Simulation summary

* cubic Au3Cd in Pm-3m, r2SCAN-relaxed structure: r2SCAN+SOC + Boltzmann transport with a constant mean free path (remark: the same calculation in r2SCAN missed its lab check) apparent carrier density from the size of the mean Hall coefficient at 295 K 11.1 ×10²² cm⁻³, Hall mobility at 295 K per nm of mean free path 0.623 cm²/(V s)
* orthorhombic NaPd3Si2 in Imm2, at the r2SCAN equilibrium geometry, lattice constants ordered c < a < b: LAK + Boltzmann transport with a constant mean free path (remark: the same calculation in r2SCAN missed its lab check) apparent carrier density from the size of the mean Hall coefficient at 295 K 1.09 ×10²² cm⁻³, Hall mobility at 295 K per nm of mean free path 1.83 cm²/(V s)
* tetragonal BaAg2Ge2 in I4/mmm, r2SCAN-relaxed structure: r2SCAN + Boltzmann transport with a constant mean free path (remark: this method missed its lab check; the bands' parts of the mean Hall coefficient nearly cancel, so unequal scattering could change even its sign) apparent carrier density from the size of the mean Hall coefficient at 295 K 19.5 ×10²² cm⁻³, Hall mobility at 295 K per nm of mean free path 0.209 cm²/(V s)
* orthorhombic CaPtCd in Pnma, at the r2SCAN equilibrium geometry, lattice constants ordered b < a < c: PBEsol + Boltzmann transport with a constant mean free path (remark: the same calculation in r2SCAN missed its lab check) apparent carrier density from the size of the mean Hall coefficient at 295 K 4.24 ×10²² cm⁻³, Hall mobility at 295 K per nm of mean free path 0.843 cm²/(V s)
* rhombohedral Li2BaMg2Ge2 in R-3m, r2SCAN-relaxed structure: r2SCAN + Boltzmann transport with a constant mean free path (remark: this method missed its lab check; its Fermi surface is small, so slight doping could change this greatly; the bands' parts of the mean Hall coefficient nearly cancel, so unequal scattering could change even its sign) apparent carrier density from the size of the mean Hall coefficient at 295 K 0.104 ×10²² cm⁻³, Hall mobility at 295 K per nm of mean free path 1.97 cm²/(V s)
* β-MgPd3 in Pm-3m, r2SCAN structure: r2SCAN+SOC + Boltzmann transport with a constant mean free path (remark: the same calculation in r2SCAN missed its lab check) apparent carrier density from the size of the mean Hall coefficient at 295 K 18.9 ×10²² cm⁻³, Hall mobility at 295 K per nm of mean free path 0.390 cm²/(V s)
* orthorhombic pentamagnesium digallide in Ibam, at the r2SCAN equilibrium geometry, lattice constants ordered c < a < b: HSE06 + Boltzmann transport with a constant mean free path (remark: the same calculation in r2SCAN missed its lab check; the mean Hall coefficient's sign depends on the scattering that is assumed) apparent carrier density from the size of the mean Hall coefficient at 295 K 109 ×10²² cm⁻³, Hall mobility at 295 K per nm of mean free path 0.0360 cm²/(V s)
* SrPtIn2 in Cmcm, r2SCAN structure, axes a < c < b: r2SCAN+SOC + Boltzmann transport with a constant mean free path (remark: the same calculation in r2SCAN missed its lab check) apparent carrier density from the size of the mean Hall coefficient at 295 K 3.46 ×10²² cm⁻³, Hall mobility at 295 K per nm of mean free path 0.884 cm²/(V s)
* Zr2Ni3Si4 in Cmce, r2SCAN structure, axes a < c < b: HSE06 + Boltzmann transport with a constant mean free path (remark: the same calculation in r2SCAN missed its lab check; so anisotropic that a polycrystal's value can lie far from the mean) apparent carrier density from the size of the mean Hall coefficient at 295 K 1.59 ×10²² cm⁻³, Hall mobility at 295 K per nm of mean free path 1.91 cm²/(V s)
* orthorhombic Hf3P2 in Pnma, r2SCAN-relaxed structure, b < c < a: r2SCAN+SOC + Boltzmann transport with a constant mean free path (remark: the same calculation in r2SCAN missed its lab check) apparent carrier density from the size of the mean Hall coefficient at 295 K 0.452 ×10²² cm⁻³, Hall mobility at 295 K per nm of mean free path 4.34 cm²/(V s)
* filled skutterudite LaRu4Sb12, r2SCAN-relaxed structure: LAK + Boltzmann transport with a constant mean free path (remark: the same calculation in r2SCAN missed its lab check) apparent carrier density from the size of the mean Hall coefficient at 295 K 0.388 ×10²² cm⁻³, Hall mobility at 295 K per nm of mean free path 4.23 cm²/(V s)
* YPtP in P-6m2, r2SCAN structure: LAK + Boltzmann transport with a constant mean free path (remark: the same calculation in r2SCAN missed its lab check) apparent carrier density from the size of the mean Hall coefficient at 295 K 1.90 ×10²² cm⁻³, Hall mobility at 295 K per nm of mean free path 1.76 cm²/(V s)
* tetragonal CuAuSn in I4/mmm, r2SCAN-relaxed structure: HSE06 + Boltzmann transport with a constant mean free path (remark: the same calculation in r2SCAN missed its lab check) apparent carrier density from the size of the mean Hall coefficient at 295 K 12.1 ×10²² cm⁻³, Hall mobility at 295 K per nm of mean free path 0.481 cm²/(V s)
* cubic YCu4In in F-43m, r2SCAN-relaxed structure: r2SCAN+SOC + Boltzmann transport with a constant mean free path (remark: the same calculation in r2SCAN missed its lab check; its Fermi surface is small, so slight doping could change this greatly) apparent carrier density from the size of the mean Hall coefficient at 295 K 1.57 ×10²² cm⁻³, Hall mobility at 295 K per nm of mean free path 0.153 cm²/(V s)
* rhombohedral YNi12B6 in R-3m, r2SCAN-relaxed structure: r2SCAN + Boltzmann transport with a constant mean free path (remark: this method missed its lab check; the bands' parts of the mean Hall coefficient nearly cancel, so unequal scattering could change even its sign) apparent carrier density from the size of the mean Hall coefficient at 295 K 22.0 ×10²² cm⁻³, Hall mobility at 295 K per nm of mean free path 0.206 cm²/(V s)
* Zr3O in R-3c, r2SCAN structure: HSE06 + Boltzmann transport with a constant mean free path (remark: the same calculation in r2SCAN missed its lab check; so anisotropic that a polycrystal's value can lie far from the mean) apparent carrier density from the size of the mean Hall coefficient at 295 K 0.651 ×10²² cm⁻³, Hall mobility at 295 K per nm of mean free path 2.59 cm²/(V s)